FeB-type zirconium monogermanide by r2SCAN meta-GGA => average linear coefficient of thermal expansion (CTE) at 100 K 5.9 ppm/°C, average linear coefficient of thermal expansion (CTE) at 200 K 8.6 ppm/°C, average linear coefficient of thermal expansion (CTE) at 300 K 9.3 ppm/°C, average linear coefficient of thermal expansion (CTE) at 400 K 9.6 ppm/°C, average linear coefficient of thermal expansion (CTE) at 500 K 9.8 ppm/°C, average linear coefficient of thermal expansion (CTE) at 700 K 10.0 ppm/°C
monoclinic Ag$_3$P$_2$S$_8$Y (#15) by r2SCAN meta-GGA => average phonon frequency of the Ag atoms 70 cm-1, average phonon frequency of the Y atoms 136 cm-1, average phonon frequency of the P atoms 403 cm-1, average phonon frequency of the S atoms 244 cm-1